First-principles data

Within HSE06 hybrid DFT, As2Rh [P21/c, #14] is found to have a computed E_g^dir of 0.76 eV and a computed E_g (with SOC) of 0.69 eV. Measurements on it find an optical gap of 1.15 eV (powder, 298 K, diffuse reflectance) and an optical gap of 1.15 eV (300 K, direct). LaNiRh2B [P4/mmm] was studied in r2SCAN meta-GGA, where its CIE 1976 lightness equals 79, its a* (CIELAB colour) equals 0.00, its color parameter b* equals 7 and its C* value in CIELAB color space equals 7.